First-principles data

compound & symmetry & system & functional & remark & result \\
\hline
HgZn2O3 & R3, No. 146 & (0001) plane strained biaxially by +1.2% & DFT-PBEsol & - & energy relative to the unstrained cell 1.446 meV/atom; mean in-plane stress, positive in tension 1.600 GPa \\
zinc tin trioxide (ZnSnO3) & R32, No. 155 & - & DFT-PBE & - & electron effective mass 0.18 m_e \\
Li2NbBiO6 & R3, No. 146 & (0001) plane strained biaxially by -1.5% & DFT-PBEsol & - & strain normal to the (0001) plane 0.611 % \\
Cr2PBr2I & Pmm2 & - & DFT (LDA) & - & density of states within about 0.2 eV of the Fermi level 0.309 states/eV per atom; spin polarisation near the Fermi level 99.99 %; largest spin moment on one atom 3.587 μB \\
NaLiS2 & P3m1 & P3m1 order with 75% unlike pairs & DFT-PBE & doubtful & hole mass (harmonic mean over directions) 0.891 m_e \\
Sn3S2Se & Immm, No. 71 & -3% equibiaxial strain in (100), other strain components zero & DFT-PBEsol & - & mean distance to the nearest neighbour 2.821 Å; shortest distance from S to its first shell of neighbours 2.822 Å; longest distance from S to its first shell of neighbours 2.835 Å \\
RbNaO8Br2 & R3m, No. 160 & - & PBE+D3(BJ) & - & electron effective mass 0.70 m_e \\
HfZr2TiO8 & P-4m2, No. 115 & - & HSE03 & - & calculated smallest direct gap 3.468 eV \\